We ran MEAM (force field) on the (311) surface of L12 VPt3 (4.7 Å film) and found that its specific surface energy is 2.45 J m-2.

When the neutral zinc vacancy (V_{Zn}) in Sc4PdZnAl2 in R-3m, no. 166 (32-atom cell, from the pure elements) is calculated with HSE06 hybrid DFT (remark: doubtful: it includes the strain energy of another functional's geometry), the formation energy E_f is 1.73 eV.

When W substituting for Cr in Hf2CrSi2 in P4/mbm (1 in 6) is calculated with DFT-LDA, the density of states within about 0.4 eV of the Fermi energy is 0.537 states/eV per atom.

We ran vdW-DF-cx on the (11-20) surface of BaAlSnH in P3m1 (9.1 Å film) (remark: doubtful: it includes the strain energy of another functional's geometry) and found that its specific surface energy is 0.90 J m-2.

When Li3AcAsP in C2/m, no. 12 is calculated with DFT (PBEsol), the volume per atom is 19.2 Å³ per atom.

We ran MACE-MPA-0 (machine-learned potential) on FePdNi4 in C2/m, no. 12 and found that its Voigt–Reuss–Hill shear modulus is 85.32 GPa, its Young's modulus E in the Hill approximation is 222.8 GPa, its Hill-averaged Poisson ratio is 0.306, its longitudinal acoustic velocity (polycrystalline average) is 5.752 km/s, its shear sound speed (polycrystalline) is 3.043 km/s and its Debye characteristic temperature from elastic data is 443.2 K.

When a gold substitutional on cobalt (Au_{Co}) in Mn2Fe5Co in I4/mmm, no. 139 (1 in 4) is calculated with r2SCAN meta-GGA, the lattice parameter along the a axis is 5.733 Å, the c-axis lattice parameter is 5.889 Å, the doped-site bond distance d_avg, averaged over the 8 nearest neighbours is 2.642 Å and the relative change in mean atomic volume is -1.578 %.

We ran HSE06 hybrid DFT on neutral cobalt at an interstitial site (Co_{i}) in 4H-SiC (72-atom cell) (remark: doubtful) and found that its calculated maximum gap around the Fermi energy is 1.531 eV. Experiment gives undoped SiC (4H, P63mc) a band gap of 3.1 eV (298 K).

When Ga3PAs2 in C2221 is calculated with HISS+SOC, the calculated Eg (direct) is 2.050 eV.

We ran HSE06 hybrid DFT on BaYNO in Pca2_1, no. 29 and found that its volume per atom is 20.9 Å³ per atom.

When the (001) surface of LaYGe3 in Cmcm, no. 63 (4.0 Å film) is calculated with r2SCAN meta-GGA, the mean distance to the closest neighbouring atom is 2.760 Å, the distance between the top and bottom atomic planes of the slab is 2.375 Å and the shortest interatomic distance d_min is 2.550 Å.

When Ga substituting for Pb (site 1 of 6) in Pb6SSe3Te2 in Pmm2 (1 in 24) is calculated with r2SCAN+SOC (remark: doubtful: it includes the strain energy of another functional's geometry), the ΔE_sub is 0.55 eV.

When a (110)-cut slab of MnRhTe (about 11 Å thick (on the ordered crystal's own axes), with Cd for the outermost Mn) is calculated with HSE06 hybrid DFT, the work function Φ is 4.45 eV.

We ran BEEF-vdW on an atomically thin sheet of CrGe2F6 in P-1, no. 2 (1 layer) and found that its max. atomic spin moment ms is 3.738 Bohr magnetons.

When the neutral gold vacancy (V_{Au}) (site 5 of 7) in MnAu14Ge in Amm2, no. 38 (32-atom cell, from the pure elements) is calculated with HSE06 hybrid DFT (remark: doubtful: it includes the strain energy of another functional's geometry), the formation energy E_f is 0.20 eV.

When the (110) surface of NbRh in Pmma, no. 51 (6.5 Å film) is calculated with DFT (PBEsol), the density of states within about 0.2 eV of the Fermi energy is 1.045 states/eV per atom.

We ran mBEEF on Cd3SbBr3 in Pm-3m, no. 221 and found that its calculated band gap is 0.00 eV.

We ran r2SCAN meta-GGA on Sc3Co2Pd in P4/mmm, no. 123 and found that its lattice parameter along the a axis is 3.195 Å, its c-axis lattice parameter is 9.601 Å, its crystal density is 6.085 g cm⁻³, its mean distance to the closest neighbouring atom is 2.737 Å and its shortest interatomic distance d_min is 2.705 Å.

We ran r2SCAN+rVV10 on the (101) surface of Pt4NiAg in P4/mmm, no. 123 (10.7 Å film) and found that its work function Φ is 5.04 eV.

We ran SevenNet-0 (machine-learned potential) on the (101) surface of Rb2PdI6 in I4/m, no. 87 (19.0 Å film) (remark: doubtful) and found that its specific surface energy is 0.03 J m-2.

When the neutral palladium vacancy (V_{Pd}) in TaPdCu4 in F-43m, no. 216 (24-atom cell) is calculated with DFT (PBEsol), the density of states within about 0.4 eV of the Fermi energy is 0.497 states/eV per atom.

When a neutral boron-on-aluminum antisite defect (B_{Al}) in Nb4AlB in P4/mcc, no. 124 (24-atom cell) is calculated with OFR2, the density of states within about 0.4 eV of the Fermi energy is 0.580 states/eV per atom.

We ran PET-OMAD-S (machine-learned potential) on the neutral tin vacancy (V_{Sn}) in Nb4SnC2S in P-6m2, no. 187 (32-atom cell, from the pure elements) and found that its formation energy E_f is 1.53 eV.

We ran r2SCAN+rVV10 on an atomically thin sheet of PdV2S2Se4 in C2/m, no. 12 (1 layer) and found that its cleavage energy Ecl is 0.42 J m-2.